DFT results

At the PBEsol level, a neutral O vacancy (VO) (site 3 of 3) in CO6Si2 (space group C2) (36-atom supercell, elemental reference states) (remark: doubtful) shows a formation enthalpy of 5.29 eV.

At the RPBE level, a sheet of Pb4SO3 shows an ionisation energy of 3.68 eV.

At the PET-MAD-S 1.6 (machine-learned potential) level, neutral F in an interstitial position (F_i) in ordered Ge0.875Si0.125 (space group P3m1) (in the germanium-rich limit, using a cell of 32 atoms) shows a formation enthalpy of -2.23 eV.

At the r2SCAN level, the N3Ti2Zr(001) surface (space group Immm) (9.3 Å slab) shows a γ_surf of 3.00 J/m².